First-principles data

DFT (r2SCAN) run on orthorhombic C2LiN4Sc (space group Pbcn) finished: hole effective mass along a = 1.1 m0, mh* (∥ c) = 1.4 m0, hole effective mass along b = 1.4 m0
DFT (r2SCAN) run on orthorhombic Hf-Ti-Nb compound HfTiNb3 (space group Cmcm) finished: principal EFG component Vzz at the Hf site = 2.85 ×10²¹ V/m², EFG asymmetry parameter η at the Hf site = 0.34, abs(CQ) for Hf = 233 MHz, highest pure quadrupole resonance frequency of hafnium = 49.2 MHz, principal EFG component Vzz at the Ti site = 0.44 ×10²¹ V/m², EFG asymmetry parameter η at the Ti site = 0.05